First-principles data

## Ag1 Al1 Cd1 Te3 (space group Cm, #8), (010) surface, 11.1 Å film
r²SCAN+D4 results
CBM depth below vacuum: 3.64 eV

## inverse trirutile WV2O6, Mn_V, 1 in 8
PBEsol results
average DOS within approximately ±0.4 eV of the Fermi level: 0.529 states/eV per atom
spin polarization ratio near the Fermi energy: 45.09 %
total spin magnetic moment of the cell: 16.87 Bohr magnetons
maximum local spin moment: 3.589 Bohr magnetons

## AgAuCl4 (silver tetrachloroaurate), sheet
r²SCAN+SOC results
ionization potential (IP): 6.98 eV

## In1 Ir1 Mg1 Zr1 (space group F-43m, #216), (110) surface, 4.6 Å film
PBEsol results
surface energy γ: 1.49 J/m²

## Co2 Cu1 Ti3 (space group P-3m1, #164), (10-10) surface, 3.6 Å film
EAM (force field) results
surface energy γ: 1.99 J/m²

## Ca1 Ga4 Ni1 (space group Pmma, #51), (001) surface, 13.6 Å film
PBEsol results
average DOS within approximately ±0.2 eV of the Fermi level: 0.326 states/eV per atom

## Cs2 H6 Mn1 Na1 (space group P-3m1, #164), V_Cs^{0}, 30-atom cell
MS2 results
total spin magnetic moment of the cell: 7 Bohr magnetons
maximum local spin moment: 2.312 Bohr magnetons

## AgCu2 (space group Cm), Fe substituting for Cu (site 3 of 6), 1 in 24
PBEsol results
average DOS within approximately ±0.4 eV of the Fermi level: 0.368 states/eV per atom
spin polarization ratio near the Fermi energy: -19.25 %
total spin magnetic moment of the cell: 2.798 Bohr magnetons
maximum local spin moment: 2.801 Bohr magnetons

## Hf1 Pt2 S3 Se3 (space group Cm, #8)
HSE03 results
calculated energy gap: 1.23 eV

## Ge6 S1 Se4 Te1 (space group P1, #1), Se_Ge^{0} (site 6 of 6), 24-atom cell, from the pure elements
PBEsol results
E_form: 1.39 eV

## CsRbCdHgSb2 (space group P3m1), neutral Cd vacancy, 24-atom cell, from the pure elements
PBEsol results
remark: doubtful
E_form: 1.47 eV

## Pt4 Ru1 W5 (space group P4/mmm, #123)
PET-OMAD-S (machine-learned potential) results
G_VRH: 146.6 GPa
E_Hill: 379.1 GPa
stiffness matrix element C11: 573.5 GPa
stiffness matrix element C12: 128.1 GPa
stiffness matrix element C13: 215.5 GPa
stiffness matrix element C33: 483.0 GPa

## B4 In1 Sb5 (space group Imm2, #44), (100) surface, 3.7 Å film
PBEsol results
surface energy γ: 0.72 J/m²

## MnGa2S4 (manganese gallium sulfide) (space group R3m, #160), sheet, 1 layer
r²SCAN results
average DOS within approximately ±0.2 eV of the Fermi level: 0.226 states/eV per atom
spin polarization ratio near the Fermi energy: 24.64 %
maximum local spin moment: 4.134 Bohr magnetons

## HfGe2Si3N8 (space group R-3m), Sn substituting for Si, 1 in 6
B1WC results
calculated widest band gap in the vicinity of the Fermi level: 2.222 eV
calculated highest occupied to lowest unoccupied eigenvalue gap: 2.222 eV

## Al1 Cu1 S1 Te1 (space group I212121, #24), Ge_Al, 1 in 8
HSE06 results
remark: doubtful: it includes the strain energy of another functional's geometry
substitution energy: 2.57 eV

## Bi2Te3 (dibismuth tritelluride), As_Te (site 2 of 3) in a sheet, 1 in 18
HSE06 results
calculated widest band gap in the vicinity of the Fermi level: 1.381 eV
calculated highest occupied to lowest unoccupied eigenvalue gap: 0.000 eV

## F3 O1 Os1 (space group Cmcm, #63), sheet, 2 layers
rVV10 results
work function φ: 7.85 eV

## Co1 S4 Ti2 (space group C2/m, #12), (001) surface, 10.2 Å film
r²SCAN results
average DOS within approximately ±0.2 eV of the Fermi level: 0.542 states/eV per atom

## Ba2ScAsO6 (space group Fm-3m), P substituting for As, 1 in 4
SCAN+rVV10 results
remark: doubtful: it includes the strain energy of another functional's geometry
substitution energy: -1.69 eV

## C5 Ta4 Zr1 (space group I4/mmm, #139), V_Zr^{0}, 50-atom cell, from the pure elements
HSE06 results
remark: doubtful: it includes the strain energy of another functional's geometry
E_form: 6.23 eV

## YAlO3 (space group Pnma), (001) surface, 10.3 Å film
BEEF-vdW results
ionization potential (IP): 6.29 eV

## Ge2 Hf1 O6 Ti1 (space group R3m, #160), (11-20) surface, 5.6 Å film
r²SCAN results
calculated minimum direct band gap: 3.170 eV

## HgZn2S3 (space group R3m)
WC results
remark: doubtful: it includes the strain energy of another functional's geometry
formation energy: -0.56 eV per atom